Calculated properties

Within GGA-PBE, a (110)-oriented surface of HfSiO₄ (I4₁/amd) (4.6 Å film) (remark: doubtful: it includes the strain energy of another functional's geometry) is found to have a γ_surf of 1.17 J/m2. Within GGA-PBE, the (11-20) surface of AuCuSn2 (P-3m1) (8.6 Å film) is found to have a γ_surf of 0.68 J/m2. Within PBE+D3(BJ), a (100)-oriented surface of AgInSe₂ (P4/nmm) (3.9 Å film) (remark: doubtful: it includes the strain energy of another functional's geometry) is found to have a γ_surf of 0.36 J/m2. Within GGA-PBE, a (100)-oriented surface of NiFe (C2/m) (12.3 Å film) is found to have a γ_surf of 2.03 J/m2. A (100)-oriented surface of IrPtGe₂ (Pmn2₁) (7.3 Å film) was studied in MACE-MPA-0 (machine-learned potential), where its γ_surf equals 1.28 J/m2. A (010)-oriented surface of CaCd₂C₃N₆ (C2/m) (16.0 Å film) was studied in GGA-PBEsol, where its γ_surf equals 0.47 J/m2. Within PET-OMAD-S+D3(BJ) (machine-learned potential), a (100)-oriented surface of ScGaN₂ (Pmn2₁) (5.0 Å film) is found to have a γ_surf of 1.96 J/m2. Within rSCAN, a (001)-oriented surface of InCl (Cmcm) (11.2 Å film) (remark: doubtful: it includes the strain energy of another functional's geometry) is found to have a γ_surf of 0.14 J/m2. A (001)-oriented surface of TiO₂ (Pnma) (9.1 Å film) was studied in LDA (remark: doubtful: it includes the strain energy of another functional's geometry), where its γ_surf equals 1.06 J/m2. As measured, TiO2 (rutile, P42/mnm) has a mean surface energy of 2.2 J/m² (calorimetry). Within GGA-PBE, a (100)-oriented surface of WMoSi₄ (C2/m) (11.8 Å film) is found to have a γ_surf of 2.40 J/m2. Within GGA-PBEsol, the (001) surface of CsReN2F2 (C2/c) (9.2 Å film) is found to have a γ_surf of 0.14 J/m2. A (100)-oriented surface of CaZn₂Si₂ (Imm2) (8.2 Å film) was studied in GGA-PBE, where its γ_surf equals 0.83 J/m2. Within r²SCAN, a (010)-oriented surface of CoPtSi₂ (Pmc2₁) (5.9 Å film) is found to have a γ_surf of 2.25 J/m2. The (110) surface of MgO (Fm-3m) (8.8 Å film) was studied in LDA, where its γ_surf equals 2.56 J/m2. In the lab, MgO (Fm-3m) shows a mean surface energy of 1 J/m² (298 K, in vacuum). Within GGA-PBE, a (010)-oriented surface of La₂CdSi (Amm2) (4.5 Å film) is found to have a γ_surf of 0.84 J/m2. The (110) surface of anatase-type ZrO2 (I41/amd) (7.0 Å film) was studied in MACE-MPA-0 (machine-learned potential), where its γ_surf equals 1.45 J/m2. In experiments on ZrO2 (phase not stated), the mean surface energy is 0.6 J/m². Within PET-MAD-S 1.6 (machine-learned potential), a (010)-oriented surface of ZrWN₂O₂ (Pc) (10.2 Å film) is found to have a γ_surf of 0.46 J/m2. Within WC, a (110)-oriented surface of CoNi₂Cu (Pmm2) (6.0 Å film) (remark: doubtful: it includes the strain energy of another functional's geometry) is found to have a γ_surf of 2.42 J/m2. A (112̄0)-oriented surface of InAlSb₂ (P3m1) (9.1 Å film) was studied in PET-MAD-S 1.6 (machine-learned potential), where its γ_surf equals 0.47 J/m2. A (001)-oriented surface of WMo₂ (Cmcm) (11.1 Å film) was studied in GGA-PBEsol, where its γ_surf equals 3.28 J/m2. Within GGA-PBE, a (110)-oriented surface of Cd₂V₂O₇ (C2/m) (16.6 Å film) is found to have a γ_surf of 0.35 J/m2. A (010)-oriented surface of LaPt₂GeSi (Pmm2) (6.5 Å film) was studied in GGA-PBEsol, where its γ_surf equals 1.31 J/m2. The (11-20) surface of Sn2SSe (R-3m) (8.3 Å film) was studied in GGA-PBEsol, where its γ_surf equals 0.28 J/m2. Within LDA, a (0001)-oriented surface of beta-Si₃N₄ (P6₃/m) (7.3 Å film) (remark: doubtful: it includes the strain energy of another functional's geometry) is found to have a γ_surf of 3.12 J/m2. Experimentally, Si3N4 (phase not stated) has a mean surface energy of 1.8 J/m² (clean powder surface). Within GGA-PBE, a (110)-oriented surface of zinc-blende CdS (F4̄3m) (4.2 Å film) is found to have a γ_surf of 0.28 J/m2. Within GGA-PBE, a (112̄0)-oriented surface of Al₂CS (R3m) (10.4 Å film) is found to have a γ_surf of 1.15 J/m2. The (010) surface of In3GaSb4 (Cm) (4.6 Å film) was studied in LDA (remark: doubtful: it includes the strain energy of another functional's geometry), where its γ_surf equals 0.44 J/m2. Within optB86b-vdW, a (001)-oriented surface of CdO (Fm3̄m) (12.0 Å film) (remark: doubtful: it includes the strain energy of another functional's geometry) is found to have a γ_surf of 0.88 J/m2. In the lab, CdO (Fm-3m) shows a mean surface energy of 0.5 J/m² (rough surface enthalpy from heat of dissolution of powder, heat of solution calorimetry). A (010)-oriented surface of Ag₂ZnSnO₄ (C2/m) (4.8 Å film) was studied in MACE-MPA-0 (machine-learned potential), where its γ_surf equals 0.83 J/m2. Within r²SCAN, a (100)-oriented surface of HfTiO₄ (Pmma) (7.8 Å film) (remark: doubtful: it includes the strain energy of another functional's geometry) is found to have a γ_surf of 0.96 J/m2. The (0001) surface of α-quartz BeF2 (P3121) (12.2 Å film) was studied in GGA-PBE (remark: doubtful: it includes the strain energy of another functional's geometry), where its γ_surf equals 1.14 J/m2. Within RPBE, a (112̄0)-oriented surface of InN (7.1 Å film) (remark: doubtful: it includes the strain energy of another functional's geometry) is found to have a γ_surf of 1.13 J/m2.